Calculated properties

Ti₄Ni₄PtGeSi₂ [Pm, No. 6] / PET-OMat-S (machine-learned potential) / bulk modulus 166 GPa
Ag2Al5 [R-3m] / SevenNet-0 (machine-learned potential) / bulk modulus 86 GPa
ordered Al₀.₂₅In₀.₇₅P [P-43m, No. 215] / PBEsol / bulk modulus 73 GPa
SnSi₅ [Imm2, No. 44] / PET-OMat-S (machine-learned potential) / bulk modulus 75 GPa
ordered Sn₀.₅GeSi₁.₅N₄ [Pm, No. 6] / PBEsol / bulk modulus 157 GPa
ordered Sn₀.₂₅Si₀.₇₅ [Fmm2, No. 42] / PBE / bulk modulus 63 GPa
Na3LiH4 [Pm-3m] / PW91 / bulk modulus 26 GPa
HfTa₂Nb₃N₆ [Cm, No. 8] / SevenNet-0 (machine-learned potential) / bulk modulus 306 GPa